[hybrid DFT (HSE06)] orthorhombic LiAgZnF4 (space group Imma): calculated least direct gap = 3.87 eV, calculated band gap with spin-orbit coupling = 3.72 eV
[DFT (r2SCAN)] hexagonal SrPd3AgAu (space group P-6m2): mean Bader charge (Sr) = 1.47 e, mean Bader charge (Pd) = -0.30 e, mean Bader charge (Ag) = -0.08 e, mean Bader charge (Au) = -0.49 e
[DFT (r2SCAN)] triclinic Rb2Bi(ClO4)5 (space group P-1): elastic constant (C24) = 0.0 GPa, elastic constant (C25) = -0.2 GPa, elastic constant (C26) = 1.6 GPa, elastic constant (C34) = -0.1 GPa, elastic constant (C35) = -1.6 GPa, elastic constant (C36) = 3.7 GPa
[DFT (r2SCAN)] orthorhombic IrPt5 (space group Cmmm): resistivity times mean free path along worst axis = 5.70 ×10⁻¹⁶ Ω m²
[DFT (r2SCAN)] Y6GeAs5 (space group C2/m): absorption of a small sphere in water (400 to 700 nm) = 14 μm²/μm³, absorption of a small sphere in water (700 to 1350 nm) = 9.5 μm²/μm³
[DFT (r2SCAN)] monoclinic Hf2AuGa3 (space group Cm): electrons per atom (filled shells, Ga 4p) = 2.4, band centre from the Fermi level (filled shells, Ga 4p) = -3.77 eV
[DFT (r2SCAN)] tetragonal Ca2InSn2 (space group P4/mbm), 119Sn Mössbauer spectrum: isomer shift against CaSnO3 or SnO2 (Sn) = 2.10 mm/s, quadrupole splitting (Sn) = 1.98 mm/s, field gradient Vzz (Sn) = -23.8 ×10²¹ V/m², field gradient's asymmetry (Sn) = 0.10
[DFT (r2SCAN)] tetragonal SrAg2In2 (space group I4/mmm): absorption of a small sphere in water (400 to 700 nm) = 24 μm²/μm³, absorption of a small sphere in water (700 to 1350 nm) = 4.9 μm²/μm³